Calculated properties

Q: What does Boltzmann equation in PET-MAD, on a structure that the potential relaxed and DFT didn't give for rhombohedral CsRb2TlRe4Te8Se2 in R3, #146 (temperature: 300)?
A: The κ_L,max/κ_L,min at 300 K (MLIP, BTE) is 1.07, the avg. phonon linewidth/frequency (300 K, BTE, ML potential) is 6.90 %, the off-diagonal fraction κ_OD/κ_L at 300 K (phonon Boltzmann transport, MLFF) is 70.00 %, the 4ph share of the total scattering rate of heat-carrying phonons at 300 K (phonon BTE with an ML potential) is 16.0 % and the Λ_50 at 300 K (phonon BTE, MLIP) is 11.9 nm.